Crystal & Symmetry & Case & Functional & Remark & Result \\
\hline
BaB2Se4 & Cccm, orthorhombic & - & r²SCAN+rVV10 and r²SCAN & - & hole-polaron mass m_pol 0.93 m_0 \\
ferroelectric NbLiO3 & R3c, rhombohedral & fluorine-for-oxygen substitution, in the growth that favours it most & r²SCAN with HSE06 band edges & further charges may be stable & formation energy in the 0 charge state with the Fermi level at the valence band maximum 0.80 eV \\
EuIrGe3 & I4mm & - & r²SCAN & - & magnitude of e²qQ/h at the Ir site 87.3 MHz; Ir NQR frequency ν_NQR (highest line) 43.7 MHz \\
V5Mn4Pd & P4/mmm & - & r²SCAN + spin-orbit coupling & - & magnetic anisotropy constant K -0.44 MJ/m³; MCA energy -0.042 meV per magnetic atom \\